Crystal  Symmetry  Case  Theory  Remark  Result
cubic ruthenium monosilicide (RuSi)  Pm$\bar{3}$m  K diffusion via vacancies, at a Si lattice site with a paired Si vacancy, rich limits bounded by the pure elements or by spontaneously forming vacancies, no competing compounds included  optB86b-vdW on r²SCAN geometries  the same calculation in r2SCAN missed its lab check; may not be converged with the cell's size; diffusion in real samples may be far faster  diffusion activation energy at the equilibrium vacancy concentration under Ru-rich conditions 1.85 eV; diffusion activation energy at the equilibrium vacancy concentration under Si-rich conditions 2.45 eV
BiSbTe3  P2/m  interstitial Au, an ordered alloy, with chemical potentials relative to the elements of 0 eV for Au  r²SCAN+rVV10 with HSE06 band edges + a hydrogenic model with r²SCAN's band mass  an unsure finite-size correction; a lower state may be missing; not checked against measurements  formation energy (charge 0, Fermi level at VBM) 1.12 eV
reaction Ru(cymene)* + O* → Ru(cyclo[C(CH(CH2)(CH3))CHCHC(CH3)CHCH])* + OH* on Ru(10-15)  -  cymene: p-cymene  harmonic transition-state theory on r²SCAN+rVV10//rev-vdW-DF2  the same calculation in rev-vdW-DF2 missed its lab check on barriers; an adsorbate's ring lies on the surface, and has nearly left its metal  log10 of the site-normalized forward rate constant in s⁻¹ at unit coverages, 200 °C -3.2; log10 of the site-normalized forward rate constant in s⁻¹ at unit coverages, 300 °C -0.4; log10 of the site-normalized forward rate constant in s⁻¹ at unit coverages, 400 °C 1.5
ZrCl$_4$ adsorbate on bixbyite In$_2$O$_3$(111) bearing 10.1 F per nm² from fluorination  -  molecular adsorbate, areal density 0.56 nm⁻²  r²SCAN+rVV10  one of several forms of this termination; a bond of the surface opens  Bader net charge on the adsorbed molecule or its fragments 0.16 e; adsorption-induced vacuum level shift 0.49 eV
CuAu-I ordered In$_{0.5}$Ga$_{0.5}$As  P$\bar{4}$m2  Ru substitutional on Ga, total magnetic moment 0 μB for q = +1 and 1 μB for q = 0  r2SCAN  one charge would lose its carrier to a band; such values missed their lab check  luminescence band width at 0 K for capture of a hole by the defect with charge 0 0.11 eV
InMe3 adsorbed on fluorinated wurtzite ZnO(0001), with 5.6 bridging F per nm²  -  molecular adsorbate, areal density 0.92 nm⁻²  r²SCAN+rVV10  the slab has an unscreened polarization field; at best metastable, as a reacted form is lower in r2SCAN+rVV10; a bond of the surface opens  Bader net charge on the adsorbed molecule or its fragments 0.41 e; adsorption-induced vacuum level shift -0.36 eV
isolated slab with 6 metal-atom layers built from bulk ferroelectric Pca21 Hf$_{0.5}$Zr$_{0.5}$O$_2$ in the (001) orientation  -  polar axis along c, alternating Hf/Zr layers, uptake of 4 H$_2$O per 26 Å² on each face, face polarity labels taken from the as-cut slab  PBEsol on r²SCAN+rVV10 geometries  not checked against measurements; the film left that phase as it relaxed, and what it became depends on the search; some molecules are loosely bound and turn easily; sensitive to the arrangement of H  E$_{vac}$(P+ face) − E$_{vac}$(P− face) -1.53 eV
α-aluminium oxide  R$\bar{3}$c  defect pair of a H interstitial and a Hf substitutional on Al, charge -1, spin 1/2, about C1 symmetry, nucleus: Al with 6 O at 1.83 to 2.00 Å, 2.89 Å from the atom with the most spin  HSE06  the isotropic part lacks core polarization  ²⁷Al principal hyperfine constant A$_{ii}$ (smallest in magnitude) 16.7 MHz; ²⁷Al principal hyperfine constant A$_{ii}$ (middle in magnitude) 17.4 MHz; ²⁷Al principal hyperfine constant A$_{ii}$ (largest in magnitude) 18.5 MHz
anatase TiO2  I41/amd  Bi on Ti's site, charge 0, spin 1/2, about D2d symmetry, nucleus: Ti with 6 O at 1.88 to 1.99 Å, 6.19 Å from the atom with the most spin, mean of 4 alike  r²SCAN on HSE06 geometries  this charge is never the stable one; in a test radical the isotropic part was over 25% off the all-electron value  ⁴⁷Ti isotropic hyperfine coupling constant -2.29 MHz; dipolar hyperfine constant T for ⁴⁷Ti (A∥ = a$_{iso}$ + 2T) -0.21 MHz
TiCl4 adsorbed on Al-terminated γ-TiAl(110) precovered with 8.8 CH3 per nm²  -  1.37 nm² cell  rev-vdW-DF2  the surface itself rearranges; the layer rearranges into a higher form than its reference, and a lower one may exist; the layer has a lower arrangement that the search missed; the search may have missed a lower arrangement of the layer; may include a further rebuilding of the surface; the layer is metastable  shortest adsorbate-surface Ti-Ti bond length 2.74 Å; shortest Ti–Al bond length between adsorbate and surface 2.82 Å; shortest Cl–Al bond length between adsorbate and surface 2.35 Å; r$_{max}$(Ti–Cl), adsorbate-internal bonds 2.40 Å
InGaZnO$_4$ (amorphous, low density, 5.53 g/cm³)  -  In atom (with a share of the trapped electrons; neighbours O at 2.11, 2.13, 2.38 and 2.56 Å; nearest metal In at 2.81 Å; 1.45 Å from the defect) at an O vacancy with one H 2.2 Å away (charge -1; as H on metal; the missing O was bonded to 2 In and 1 Ga; the metals nearest to the vacant site are In at 1.4 Å, In at 1.9 Å, Ga at 2.9 Å, Zn at 3.0 Å and Ga at 3.1 Å)  HSE06 on r²SCAN geometries  such values missed their lab check, which had only other elements; a learned potential made the glass; it may ionize in a larger cell; metals trap two of the electrons, and in HSE06 such forms are almost never as stable as charge +1; the sign means little, as η is near 1  ¹¹⁵In nuclear quadrupole coupling constant (C_Q) -377 MHz; EFG tensor asymmetry 0.98
trigonal Ni$_2$Al$_3$  P$\bar{3}$m1  Pt diffusion via vacancies, substituting for Al, as a complex with a vacant Al site  optB86b-vdW on r²SCAN geometries  the same calculation in r2SCAN missed its lab check; an upper bound  Q at fixed vacancy concentration 0.89 eV
Q³ α-cristobalite SiO$_2$(101) surface (4.9 SiOH nm⁻²)  -  band of the antisymmetric Si-O stretch of O bonded to two Si (one mode per cell) at the reacting site after the step O-H* + SiMe3(OEt) → O-SiMe2(OEt)* + CH4, slab model with a cell area of 1.6 nm²  PBEsol  not checked against measurements; the product may have lower forms  infrared intensity I$_⊥$ (per cell, field perpendicular to the surface plane) 310 km/mol
a-In-Ga-O (cation ratio In:Ga = 1:1)  -  O atom (bonded to 2 In and 2 Ga; 3.57 Å from the defect) at an O vacancy (charge +2; the missing O was bonded to 3 In and 1 Ga; nearest metals In at 2.4 Å, In at 2.5 Å, Ga at 2.7 Å, In at 2.7 Å and Ga at 3.2 Å)  HSE06 on r²SCAN geometries  such values missed their lab check; a learned potential made the glass; the structure isn't a minimum in HSE06  ¹⁷O QCC (C_Q) 2.32 MHz
Ga–As bond cleavage in Ga(OH)$_2$(H$_2$O)-AsH$_2$ (a cluster model of GaAs) by HF in aqueous solution  -  no additional explicit waters, 1 M etchant, path with the incoming group binding the metal first  ωB97M-V/C-PCM//B3LYP-D4  this method missed its lab check; includes the metal's uptake of water; the metal may hold too few waters  relative Gibbs energy of the pre-reactive complex (25 °C, separated reactants as zero) -6.6 kJ/mol; free energy of activation for the first step (Ga–F bond formation with Ga–O bond scission and H transfer) measured from the separated reactants at 25 °C 22.8 kJ/mol; ΔG(INT1) at 25 °C relative to separated reactants (scissile bond intact, incoming non-water ligand coordinated to the metal) -42.1 kJ/mol; relative Gibbs energy of TS2 (2 H transfers, 25 °C, separated reactants = 0) 58.4 kJ/mol; free energy of intermediate 2, with the bond unbroken and a new non-aqua ligand on the metal centre, relative to the isolated reactants at 25 °C 12.7 kJ/mol; ΔG(separated reactants → product complex) at 25 °C -7.2 kJ/mol
wurtzite gallium(III) nitride  P6$_3$mc  defect pair of a Si substitutional on Ga and a Mn substitutional on Ga, charge +1, Cs symmetry, atom: the defect's Si, with 4 N as neighbours  r2SCAN  -  Einstein frequency along the stiffest axis (all other atoms fixed) 549 cm^-1; second-highest vibrational wavenumber from the single-atom partial Hessian (all other atoms frozen) 542 cm^-1; lowest vibrational wavenumber from the single-atom partial Hessian (all other atoms frozen) 531 cm^-1
bare Pd(111)  -  O atom (bonded to H and C, and to Pd of the surface) of intact adsorbed iPrOH, coverage 0.95 per nm²  r²SCAN ΔSCF on r²SCAN+rVV10 geometries  -  O 1s BE (vs. E$_F$, one-point calibration to experiment) 532.35 eV
near-interface H interstitial at Al$_2$SiO$_5$ on GaN(0001)  -  at 2.8 Å from interface 2 into amorphous Al$_2$SiO$_5$ (GaN (000$\bar{1}$), N face, against Al$_2$SiO$_5$), q = +1: bonded to 1 O, q = -1: bonded to 1 Al, E$_F$ at the VBM of GaN, relative to the isolated H$_2$ molecule  HISS  one site in one model; not converged with the cell's size; not checked against measurements  formation energy, charge state -1 4.09 eV
the gas-phase dissociative electron attachment e⁻ + VCpF → VCp⁻ + F  -  -  B2GP-PLYP-D3(BJ)//ωB97X-D3(BJ)  not checked against measurements; a ground state's spin is unsure  thermochemical threshold at 0 K 6.27 eV
gas-phase dissociation Pt(vtms)(CO)2 → Pt(vtms)(CO) + CO  -  vtms: vinyltrimethylsilane  ωB97M-V//ωB97X-D3(BJ)  not checked against measurements  ΔE$_{diss}$(0 K) 1.31 eV
tetragonal strontium titanium oxide  -  defect pair of a H interstitial and a Mg substitutional on Ti, charge 0, spin 1/2, about C1 symmetry, nucleus: Sr with 12 O at 2.61 to 2.92 Å, 2.81 Å from the atom with the most spin  DD-PBE0 on HSE06 geometries  this charge is never the stable one; some of the distortion may be the host's own; the isotropic part lacks core polarization  isotropic hyperfine interaction constant A$_{iso}$ for ⁸⁷Sr 3.38 MHz; axial part (A∥ − A$_{iso}$)/2 of the ⁸⁷Sr hyperfine interaction -0.23 MHz
single Mn adatom at an A step (with a square microfacet) of Hf(0001)  -  -  r²SCAN+rVV10  this method missed its lab check on barriers; the search for paths was incomplete; a saddle lies slightly off the traced path; functionals disagree on its spin; the slab's magnetism may be an artefact  energy barrier for adatom hops across the upper terrace 0.067 eV; barrier to adatom hopping along the ascending step edge, on the lower terrace side 0.433 eV; step-descent barrier by hopping, from the upper step edge 1.040 eV; Ehrlich–Schwoebel barrier for hopping (step-descent saddle energy minus terrace saddle energy) 0.950 eV; push-out barrier for step descent, from the upper edge 1.050 eV; E$_{ES}$ (exchange), descent saddle relative to terrace saddle 0.961 eV
hexagonal carborundum (SiC)  P6$_3$mc  WZ, [2$\bar{1}$$\bar{1}$0] tension, other σ$_{ij}$ = 0  PBEsol  -  true tensile stress at 1% strain 4.63 GPa; true tensile stress at 2.5% strain 11.1 GPa; true tensile stress at 5% strain 21.0 GPa; true tensile stress at 7.5% strain 29.5 GPa; true tensile stress at 10% strain 36.8 GPa; true tensile stress at 12.5% strain 43.0 GPa
hydroxylated ($\bar{1}$11) surface of monoclinic HfO$_2$ with 2.3 terminal OH/nm² and 2.3 bridging OH/nm²  -  band of the antisymmetric Hf-O stretch of O bonded to three Hf and Ru (the higher in wavenumber of 2 such; one mode per cell) at the reacting site after the step O-H* + RuCp2 → O-Ru(C5H5)* + CpH, slab model with a cell area of 1.3 nm²  r²SCAN+rVV10  the product may have lower forms  mean length of the bonds involved in the stretch 2.135 Å; longitudinal interatomic force constant (Cartesian IFC) of the bond 4.4 eV/Å²
HfSiO4  I41/amd  Si on Hf's site next to Y on Hf's site, charge 0, spin 1/2, about Cs symmetry, nucleus: Hf with 8 O at 2.08 to 2.29 Å, 4.13 Å from the atom with the most spin  DD-PBE0 on HSE06 geometries  a lower, rearranged state exists  atomic spin population (Voronoi partitioning) 0.000 electrons
amorphous In-Ga-Zn oxide (In:Ga:Zn = 1:3:6)  -  Ga atom (bonded to 4 O; 3.25 Å from the defect) at an O vacancy (charge +2; the missing O was bonded to 2 Ga and 2 Zn; nearest metals Zn at 2.1 Å, Ga at 2.5 Å, Zn at 2.5 Å, Ga at 3.3 Å and Ga at 3.3 Å)  r2SCAN  such values missed their lab check; a learned potential made the glass; includes a lasting rearrangement of the glass  ⁷¹Ga C_Q -15.5 MHz; EFG tensor asymmetry 0.46
tin at the coincidence-lattice interface of ruthenium (0001) with the nitrogen-terminated (111) face of TiN  -  area per solute 1.01 nm², supercell with 16:13 surface cells, rotation angle 13.9°, in-plane strains in TiN of 0.3% and 0.3%  PBEsol  the same calculation in r2SCAN missed its lab check; an idealized interface, with no sites tried inside the TiN  free-surface minus interface segregation energy per solute atom (Rice-Wang, negative = embrittling), with the solute on the Ru fracture surface -2.04 eV
3C-gallium(III) phosphide  -  defect pair of a H interstitial and a S substitutional on P, charge 0, C3v symmetry, local vibrational mode: the highest of 3 found about its light atoms, mainly a stretch of Ga-H  r2SCAN  -  ω$_{harm}$ 1695 cm^-1; ω$_{harm}$ (64-site cell, 1 k-point) 1698 cm^-1; harmonic frequency with the defect's H replaced by D 1204 cm^-1
the reaction W(CO)6(g) + 3 H2O2(g) → W(s) + 6 CO2(g) + 3 H2(g)  -  -  ωB97M(2) with measured sublimation enthalpies  the same calculation in ωB97M-V missed its lab check  enthalpy of reaction at 298 K -10.07 eV
β-Si$_3$N$_4$(0001) with a NH$_2$ coverage of 6.0 nm⁻² and a NH coverage of 6.0 nm⁻²  -  etch step (*N)2GeF2 + HF(g) → (*N)GeF3···*NH (HF adding across the Ge-N back bond; once the site has reacted with 1 HF; Ge in place of the reacting Si atom; the site also has a dative bond to *NH2), in-plane supercell area: 1.50 nm2  r²SCAN+rVV10  not checked against measurements  E$_{ads}$ of the reactant prior to reaction (more negative = stronger binding) -0.91 eV; reaction energy relative to the separated reactants -0.69 eV; energy of reaction at the most stable site found, referenced to the separated reactants -0.82 eV
Cu_5 on F-terminated TiN(111), F filling every site of the next N layer  -  lowest-energy geometry found, no chemical reaction with the support  RPBE  the same calculation in r2SCAN+rVV10 missed its lab check; the intact adatom is only metastable; the program warned about an electronic state; an idealized termination; the flat form isn't level  island binding energy per atom with respect to well-separated adatoms (> 0 if bound) 1.52 eV; adatom detachment energy (one atom, final state an isolated adatom) 1.96 eV
amorphous SiOₓ with x = 1.75 (modelled as Si40O70)  -  reaction Si-Si + NH3 → Si-NH2 + H-Si of one molecule with one Si-Si bond, at one 2.37 Å bond picked for a low transition state, with the attacked Si bonded to 3 O and 1 Si, and the leaving Si to 3 O and 1 Si at angles of 107°, 110° and 112° to the bond, at the transition state  r²SCAN+rVV10  the glass is a bond-switching model  Bader charge on Si at the site of attack 3.21 e; q$_{Bader}$(leaving Si) 1.95 e; Bader effective charge of the N atom originating from the molecule -1.50 e; net Bader charge on the transferring H 0.41 e